DFT results

C4H10Te [P1]
functional: HSE06+BSE
exciton binding energy (lowest direct state): 1.018 eV

CsLiZrF6 [P312], -3% biaxial strain parallel to (0001)
functional: G0W0+BSE
exciton binding energy (lowest direct state): 3.692 eV
energy of the first bright exciton: 7.358 eV
refractive index n at 589 nm with electron-hole interaction: 1.473

C6N4 [P2_1/c], +1.6% biaxial strain parallel to (010)
functional: HSE06+BSE
exciton binding energy (lowest direct state): 0.759 eV
energy of the first bright exciton: 2.304 eV

PbTiGe2O7 [C2], on the lattice of CaTiGe2O7
functional: HSE06+BSE
exciton binding energy (lowest direct state): 0.808 eV
energy of the first bright exciton: 3.031 eV
refractive index n at 589 nm with electron-hole interaction: 2.308

ZnAc2O4 [I4/mmm], +1% biaxial strain parallel to (001)
functional: HSE06+BSE
exciton binding energy (lowest direct state): 0.367 eV
refractive index n at 589 nm with electron-hole interaction: 2.104

SrMgO4 [C2], +1% biaxial strain parallel to (100)
functional: HSE06+BSE
exciton binding energy (lowest direct state): 2.263 eV
energy of the first bright exciton: 4.658 eV
threshold energy for strong absorption (10 per micrometer): 4.588 eV
optical reflectivity at a wavelength of 589 nm: 9.003 %
optical constant n at 589 nm: 1.857

CaH2 [Fm-3m], -1% biaxial strain parallel to (001)
functional: HSE06+BSE
exciton binding energy (lowest direct state): 0.564 eV
refractive index n at 589 nm with electron-hole interaction: 2.312